| compound | space group | method | result |
|---|---|---|---|
| MgPd7Sb2As2 | I4/mmm | DFT-r2SCAN | density of states at the Fermi level 0.43 per eV per atom |
| Ba2IrO3 | Immm, orthorhombic | DFT-r2SCAN | 11 component of the elastic stiffness tensor in Voigt notation 319 GPa; 12 component of the elastic stiffness tensor in Voigt notation 65.3 GPa; 13 component of the elastic stiffness tensor in Voigt notation 50.0 GPa; 22 component of the elastic stiffness tensor in Voigt notation 138 GPa; 23 component of the elastic stiffness tensor in Voigt notation 69.8 GPa; 33 component of the elastic stiffness tensor in Voigt notation 195 GPa |